First-principles data

formula  space group  case  functional  surface energy γ [J m-2]
RbAgHgSe2  C2/m  (010) surface, 8.8 Å film  r2SCAN  0.20